Y2MgAu4Al3 (P-4m2, tetragonal) by DFT (r2SCAN) => yttrium 4d occupation number per atom 2.1, centroid of the occupied Y 4d PDOS (EF = 0) -2.14 eV, gold 5d occupation number per atom 9.6, centroid of the occupied Au 5d PDOS (EF = 0) -5.44 eV, aluminum 3p occupation number per atom 2.7, centroid of the occupied Al 3p PDOS (EF = 0) -3.09 eV
C6H13ClN2 (Cmc2_1, orthorhombic) by r2SCAN+rVV10 => bulk modulus K 14 GPa
La2PdCu4Ga3 (P-4m2) by DFT (r2SCAN) => unscreened intraband plasma energy 4.43 eV, minimum unscreened plasma energy over polarizations 3.30 eV, position of the lowest plasmon resonance 12.89 eV, quasi-static Q_LSPR (−ε1/ε2) at 633 nm 0.58, total solar absorptance of an opaque surface 35 %, VLT (10 nm film) 35 %
Ca2Rh3ZnAs4 (P-4m2, tetragonal) by DFT (r2SCAN) => Re εr at 633 nm wavelength -4.3, imaginary permittivity ε″ at 633 nm 9.0